Calculations on the (11-20) surface of Ag3Au3In (P63/m) with DFT-r2SCAN yield a workfunction of 4.5 eV.